Compound; Case; Theory; Remark; Result
amorphous SiO2 with 4.1 OH/nm²; "reaction O-H* + MoO2Cl2 → O-MoO2Cl* + HCl at a full inhibitor layer of acetylacetone (enol) (bound by Hacac → C5H7O2* + H*; 0.7 per nm²), slab cell with a surface area of 1.45 nm²"; r²SCAN+rVV10; "one patch of a glass that a learned potential made; the slab has a lower form"; "reacting H-Cl distance at the transition state 1.44 Å; reacting Mo-O distance at the transition state (shorter of two) 1.99 Å; reacting Mo-O distance at the transition state (longer of two) 2.41 Å; reacting O-H distance at the transition state 1.35 Å; reacting Mo-Cl distance at the transition state 2.96 Å"
the gas-phase dissociative ionization e⁻ + Fe(O2CH)2 → Fe(O2CH) + O2CH⁺ (rearranged) + 2 e⁻; -; PBE0-D3(BJ)//ωB97X-D3(BJ); "not checked against measurements; a ground state's spin is unsure"; thermochemical threshold energy at 0 K 12.41 eV
hydroxylated β-Ga2O3(010) with 5.8 terminal and 5.8 bridging OH/nm²; "reaction O-H* + (O)2GaMe* → (O)3Ga* + CH4 (later ligand exchange; following O-H* + GaMe3 → O-GaMe2* + CH4 and then O-H* + O-GaMe2* → (O)2GaMe* + CH4; the grafted Ga is bonded to two O and two OH of the surface), lateral cell area of 1.37 nm²"; transition-state theory on r²SCAN+rVV10; this method missed its lab check on barriers; "log10 of the rate constant of crossing the barrier in s⁻¹ (100 °C) -6.8; log10 of the rate constant of crossing the barrier in s⁻¹ (200 °C) -2.7; log10 of the rate constant of crossing the barrier in s⁻¹ (300 °C) 0.0; log10 of the rate constant of crossing the barrier in s⁻¹ (400 °C) 1.9"
gas-phase reaction [Zn(NHMe)2]2 → 2 Zn(NHMe)2; -; a collision-limit estimate on ωB97M-V//PBE0-D3(BJ); not checked against measurements; "log10 of an upper bound on the high-pressure rate constant in s⁻¹ (200 °C) 3.4; log10 of an upper bound on the high-pressure rate constant in s⁻¹ (300 °C) 6.2; log10 of an upper bound on the high-pressure rate constant in s⁻¹ (400 °C) 8.1"